Simulation summary

1. LiBa2CuP2 (P-6m2): PET-MAD-S 1.6+D3(BJ) (machine-learned potential) lowest optical phonon at the zone centre (negative if imaginary) 73.41 cm⁻¹, mean lattice thermal conductivity at 300 K 1.879 W/(m K), lattice thermal conductivity across the c axis at 300 K 1.641 W/(m K), lattice thermal conductivity along the c axis at 300 K 2.355 W/(m K), mean lattice thermal conductivity at 300 K with a single isotope of each element 1.908 W/(m K)
2. Hf2CoN (Cmcm), -2.4% uniaxial strain along [010], other dimensions held: PET-MAD-S 1.6 (machine-learned potential) lowest optical phonon at the zone centre (negative if imaginary) 59.20 cm⁻¹
3. TiIr2Al (#139): HSE06 lowest optical phonon at the zone centre (negative if imaginary) 124.9 cm⁻¹
4. AuIn3As2Te2 (#115): BEEF-vdW lowest optical phonon at the zone centre (negative if imaginary) 11.41 cm⁻¹
5. Zn6S2TeSe3 (#1), -0.75% uniaxial strain parallel to [001]: PBEsol lowest optical phonon at the zone centre (negative if imaginary) 54.08 cm⁻¹, mean electronic relative permittivity 7.324, long-wavelength refractive index (mean over directions) 2.706
6. Na2GeMoN4 (#82): r2SCAN lowest optical phonon at the zone centre (negative if imaginary) 128.7 cm⁻¹, mean electronic relative permittivity 5.211, long-wavelength refractive index (mean over directions) 2.283, birefringence (extraordinary less ordinary index) 0.026
7. In6NP2As3 (#156): PET-OMAD-S (machine-learned potential) lowest optical phonon at the zone centre (negative if imaginary) 27.37 cm⁻¹
8. MgAgI3 (#148): r2SCAN lowest optical phonon at the zone centre (negative if imaginary) 25.70 cm⁻¹, mean electronic relative permittivity 4.201, long-wavelength refractive index (mean over directions) 2.050, birefringence (extraordinary less ordinary index) -0.230
9. Nb3Fe (Fm-3m): HSE06 (remark: doubtful: a missing or small moment may come from starting with too little spin, or none) lowest optical phonon at the zone centre (negative if imaginary) 201.2 cm⁻¹
10. ε-In2S3, under biaxial strain of +1% in the (10-10) plane, other dimensions fixed: PBEsol lowest optical phonon at the zone centre (negative if imaginary) 61.31 cm⁻¹
11. Ta2WO8 (Cm), +2.25% biaxial strain in the (001) plane: HISS lowest optical phonon at the zone centre (negative if imaginary) -348.9 cm⁻¹
12. MoPt2-type VPt2 (#71), under biaxial strain of -2.25% in the (010) plane, other dimensions fixed: SG4 lowest optical phonon at the zone centre (negative if imaginary) 120.4 cm⁻¹